CuRh2Ta (P4/mmm, no. 123) by DFT-PBEsol -> phonon-limited resistivity at 300 K 9.0 μΩ cm
SnGaAgSc (Pmmm, no. 47) by DFT-r2SCAN -> phonon-limited resistivity at 300 K 14.9 μΩ cm
YZn5 (P6/mmm) by DFT-PBEsol -> phonon-limited resistivity at 300 K 18.7 μΩ cm
PdIn (P63/mmc) by DFT-PBEsol -> phonon-limited resistivity at 300 K 7.8 μΩ cm
Mo2TaTi (Pmmm, no. 47) by DFT-PBEsol -> phonon-limited resistivity at 300 K 15.4 μΩ cm
CuLaSr2 (P4mm, no. 99) by DFT-r2SCAN -> phonon-limited resistivity at 300 K 122.8 μΩ cm
CaLaPdAg (F-43m) by DFT-r2SCAN -> phonon-limited resistivity at 300 K 26.7 μΩ cm
Rh3Y2Si (R-3m, no. 166) by DFT-r2SCAN -> phonon-limited resistivity at 300 K 25.5 μΩ cm
GaPdLa (C2/m, no. 12) by DFT-r2SCAN -> phonon-limited resistivity at 300 K 54.3 μΩ cm
AlGa2Ni3 (P4/mmm, no. 123) by DFT-r2SCAN -> phonon-limited resistivity at 300 K 9.0 μΩ cm
InSc2C (R-3m, no. 166) by DFT-PBEsol -> phonon-limited resistivity at 300 K 26.2 μΩ cm
SnNiCu (P4/nmm, no. 129) by DFT-r2SCAN -> phonon-limited resistivity at 300 K 8.9 μΩ cm
MoZr2TaP4 (Pmm2, no. 25) by DFT-r2SCAN (remark: doubtful) -> phonon-limited resistivity at 300 K 119.5 μΩ cm
Ag2ScPd2 (C2/m) by DFT-PBEsol -> phonon-limited resistivity at 300 K 11.4 μΩ cm
ScHfB4 (P6/mmm, no. 191) by DFT-PBEsol -> phonon-limited resistivity at 300 K 6.9 μΩ cm
Zr2Se (P4/nmm, no. 129) by DFT-r2SCAN -> phonon-limited resistivity at 300 K 77.5 μΩ cm
Sn2AlLa (P-3m1, no. 164) by DFT-PBEsol -> phonon-limited resistivity at 300 K 83.0 μΩ cm
Mg4SrRb (F-43m, no. 216), on the lattice of BaSrMg4 by DFT-r2SCAN -> phonon-limited resistivity at 300 K 28.6 μΩ cm
Ti4SbN2S (P-6m2, no. 187) by DFT-r2SCAN -> phonon-limited resistivity at 300 K 32.9 μΩ cm
Pt2Ge (I4/mmm, no. 139) by DFT-PBEsol -> phonon-limited resistivity at 300 K 6.0 μΩ cm
AgCuZrMg (F-43m, no. 216), on the lattice of MgZrAuAg by DFT-r2SCAN -> phonon-limited resistivity at 300 K 23.3 μΩ cm
AuSr2 (I4/mcm, no. 140) by DFT-PBEsol -> phonon-limited resistivity at 300 K 36.1 μΩ cm
RhCu5 (P4/mmm), on the lattice of AuCu5 by DFT-r2SCAN -> phonon-limited resistivity at 300 K 11.7 μΩ cm
AlY3O (Pm-3m, no. 221) by DFT-PBEsol -> phonon-limited resistivity at 300 K 24.2 μΩ cm
TaWMo3 (I4mm) by DFT-PBEsol -> phonon-limited resistivity at 300 K 4.6 μΩ cm
SnPd2Au (P4/mmm, no. 123) by DFT-PBEsol -> phonon-limited resistivity at 300 K 30.8 μΩ cm
Nb3Ta (P2/m, no. 10), on the lattice of TaMo3 by DFT-r2SCAN -> phonon-limited resistivity at 300 K 15.3 μΩ cm
CuY3 (P4/mmm, no. 123) by DFT-PBEsol -> phonon-limited resistivity at 300 K 58.6 μΩ cm
AlZnRh2 (Fm-3m, no. 225) by DFT-r2SCAN -> phonon-limited resistivity at 300 K 3.2 μΩ cm
Ag3Pd2Mg3 (P-62m, no. 189) by DFT-PBEsol -> phonon-limited resistivity at 300 K 5.2 μΩ cm
β-molybdenum digermanide by DFT-r2SCAN (remark: doubtful) -> phonon-limited resistivity at 300 K 27.4 μΩ cm; vs experimental value: MoGe2 (phase not stated): resistivity = 153 μΩ cm
GaAgAu2 (P4/mmm, no. 123), on the lattice of Pd2AgGa by DFT-PBEsol -> phonon-limited resistivity at 300 K 5.6 μΩ cm